| compound | symmetry | method | result |
|---|---|---|---|
| Cd4Al3GaBi4Te4 | R3m | SevenNet-0 (machine-learned potential) | formation enthalpy -0.21 eV atom⁻¹ |
| TaRuNi4 | No. 216 | DFT-r2SCAN | mean density of states in a window of roughly ±0.4 eV centred on EF 1.052 states/eV per atom; spin polarization ratio near the Fermi energy -21.46 %; maximum spin magnetic moment on a single atom 0.595 μ_B |